Calculated properties

crystal  symmetry  case  functional  result
YCoSi$_2$  Cmcm, no. 63  -  r2SCAN meta-GGA  plasma frequency 4.7 eV; root-mean-square Fermi velocity 0.57 ×10⁶ m/s; Allen–Dynes logarithmically averaged phonon energy 19 meV; λ-weighted rms phonon frequency √⟨ω²⟩ 25 meV; λ⟨ω²⟩ 290 meV²; λ-weighted median phonon energy 18 meV
CoFe$_2$(PO$_4$)$_3$  R-3c, no. 167  -  r2SCAN+U and HSE06  strongest infrared line wavenumber 883 cm-1; intensity of the strongest IR band 5716 km/mol; IR intensity summed over all modes 24559 km/mol; highest LO frequency of the IR-active modes 1275 cm-1
GaAl3As4  P-43m  electrons  HSE06 + SOC  Seebeck coefficient at room temperature and a carrier concentration of 1e+18 cm⁻³ -268 μV K⁻¹; Seebeck coefficient at room temperature and a carrier concentration of 1e+19 cm⁻³ -118 μV K⁻¹; Seebeck coefficient at room temperature and a carrier concentration of 1e+20 cm⁻³ -91 μV K⁻¹; Seebeck coefficient at room temperature and a carrier concentration of 1e+21 cm⁻³ -32 μV K⁻¹
brannerite-type zinc metavanadate  -  -  HSE06 hybrid DFT  ε$_{inf}$ 4.79; optical refractive index 2.19; birefringence Δn 0.219; reflectance in the transparent region below the gap 0.139; electronic part of the polarisability (α$_{el}$) 13.4 Å³ per formula unit